The reaction O-H* + RuO4 → O-RuO3(OH)* at a full inhibitor layer of HCOOH (bound by HCOOH + OH* → CHO2* + H2O; 4.1 per nm²), less one molecule per cell, on amorphous SiO2 with 4.1 OH per nm² (1.45 nm² cell) was studied in r²SCAN+rVV10 (remark: not checked against measurements; one patch of a glass that a learned potential made; the slab has a lower form), where its E_TS relative to the separated reactants equals 0.95 eV, its energy barrier with respect to the adsorbed state equals 1.67 eV, its change in transition-state energy due to the inhibitor (inhibited − uninhibited, most favorable site on each) equals 0.31 eV and its ΔE_r for forming the adsorbed products from the non-interacting reactants equals 0.77 eV.